Computed values

With CAM-B3LYP, we obtain for SrRhO6Cl (space group P312) a theoretical band gap of 6.62 eV.

Calculations on Ca2MnSbO6 (space group C2/m) (+1.2% [001]/[010] shear strain) with r2SCAN+rVV10 (remark: not the ground state) yield a theoretical band gap of 0.65 eV.

With MS-PBEl, we obtain for RuNi2Al3 (space group P-3m1) (biaxial ε∥ = +1.5%, (11-20) plane) a theoretical band gap of 0.00 eV.

With HSE06, we obtain for RbNaGeF6 (space group P312) a theoretical band gap of 8.42 eV.